Simulation summary

rutile HfO2 (P42/mnm), temperature: 300, grain: 20 by Boltzmann equation in PET-MAD, on a structure that the potential relaxed and DFT didn't → mean phonon thermal conductivity κph at room temperature from the Peierls-Boltzmann equation with a learned interatomic potential 25.09 W/m·K, MLIP-BTE lattice thermal conductivity κL in the best-conducting direction at room temperature 31.28 W/m·K, min. principal κL (300 K, BTE, MLIP) 22.00 W/m·K, κL,max/κL,min at room temperature (MLIP, BTE) 1.42, mean phonon thermal conductivity κph at room temperature for isotopically pure material (Boltzmann transport, machine-learned force field) 25.24 W/m·K, average phonon linewidth-to-frequency ratio at room temperature from the Boltzmann transport equation with a machine-learned interatomic potential 1.40 % [observed: HfO2 (monoclinic, P21/c): thermal conductivity = 1.14 W/(m K)]
La2Pd4Al5 (Fmmm) by r2SCAN → V/N 19.5 Å³/atom
Pt5HgZn4 (Cmcm), (010) surface by r2SCAN → vacuum work function 4.60 eV
AuCs₃Br (Ama2, orthorhombic) by rev-vdW-DF2 → magnetization M 0.00 Bohr magnetons per atom
InRu₃Sc₂ (P3̄m1, trigonal) by r2SCAN → magnetization M 0.00 Bohr magnetons per atom
Zr₄MgN₆ (C2/m, monoclinic) by r2SCAN → theoretical density 5.54 g/cm^3, ΔE vs. competing phases 26 meV atom⁻¹, atomisation energy per atom 6.55 eV/atom
NiBa₂O₃ (Immm, orthorhombic) by r2SCAN+U → incompressibility 87 GPa
Hg₄ThRa₃ (P4/mmm, tetragonal) by anisotropic Eliashberg theory in PBEsol → Tc obtained by solving the anisotropic Eliashberg equations 0.4 K
In5As3S3 (Pmm2) by r2SCAN's bands fitted to HSE06's (with spin-orbit coupling) → SOC-included HSE06 gap of the input bands 0.98 eV
SnGe2N2 (Cmc21) by r2SCAN → magnetization M 0.00 Bohr magnetons per atom
Se5S (C2) by r2SCAN+D4 → magnetization M 0.00 Bohr magnetons per atom
ZnLuPO (R3̄m, rhombohedral) by r2SCAN+rVV10 → computed energy band gap 1.27 eV
SrCu4Zn2 (P21/c) by r2SCAN, quasi-harmonic to first order → mean linear thermal expansion coefficient at room temperature from r2SCAN 19.7 10⁻⁶/K, average Grüneisen parameter at room temperature (r2SCAN) 1.70, r2SCAN thermal pressure coefficient at room temperature 4.32 MPa/K
LiIn3GaP3TeS (P2) by HSE06 → computed smallest valence-to-conduction band separation at the same k-point 1.77 eV
In₅As₃Se₃ (Pmm2, orthorhombic) by perturbation theory (r2SCAN) → electronic dielectric constant supplied to AMSET 9.1
LiRuP (P4/nmm) by PBEsol → incompressibility 87 GPa
ordered Ta₁.₅Nb₁.₅VIr₄Ge₄ (Pmm2, orthorhombic), (103)-oriented surface by r2SCAN (remark: may be polar) → E_surf 2.26 J/m²
BiSr₂O (P4/nmm, tetragonal) by r2SCAN → V/N 28.6 Å³/atom
TmMgAgSb2 (P3m1) by HSE06 (remark: 4f levels left out) → computed smallest valence-to-conduction band separation at the same k-point 1.43 eV, computed band gap including spin-orbit coupling 0.33 eV
Pb3MgSe2S2 (I4/mmm) by r2SCAN+rVV10 → V/N 25.7 Å³/atom
scandium monosulphide (P6₃/mmc, hexagonal) by r2SCAN → r2SCAN Fermi-surface spread of the superconducting gap Δk, including any spin-orbit correction 47 %, intrinsic London penetration depth from r²SCAN, with any correction for spin-orbit coupling 77 nm, r2SCAN superconducting coherence length in the clean limit, including any spin-orbit correction 295 nm, λ⟨ω²⟩ (r2SCAN, with any SOC correction) 278 meV², logarithmic average phonon frequency ω_log in r2SCAN, including any spin-orbit correction 21.3 meV
CoNiAgO₄ (P2/m, monoclinic), temperature: 300 by HSE06 → κL along the highest-κL direction (BTE, HSE06, 300 K) 74.51 W/m·K, κL,avg (300 K, isotopically pure, BTE, HSE06) 56.25 W/m·K, 4ph share of the total scattering rate of heat-carrying phonons at room temperature (HSE06 phonon BTE) 15.0 %, HSE06 BTE mean free path Λ50 at 50% thermal conductivity accumulation at room temperature 52.3 nm, HSE06 lattice thermal conductivity in the a direction at room temperature from the phonon BTE 66.49 W/m·K, lattice thermal conductivity along the b axis at room temperature from the Boltzmann transport equation with HSE06 74.51 W/m·K
ReHo₂H₆ (Fm3̄m, cubic) by r2SCAN → formation enthalpy -0.57 eV/atom
MgXe₂F₁₂B₂ (Fdd2, orthorhombic) by r2SCAN+rVV10 → V/N 15.8 Å³/atom